Simulation summary

- amorphous SiOCN with 11% H (modelled as Si40O40N18C10H14), reaction Si-C + NH3 → Si-NH2 + H-C of one molecule with one Si-C bond, at one 1.89 Å bond picked for a low transition state, with the attacked Si bonded to 2 O, 1 N and 1 C, and the leaving C to 2 H and 2 Si at angles of 101°, 111° and 118° to the bond: r²SCAN+rVV10 (remark: not checked against measurements; the glass is a bond-switching model) energy of the unreacted molecule adjacent to the bond vs. the isolated molecule and guest-free glass -0.19 eV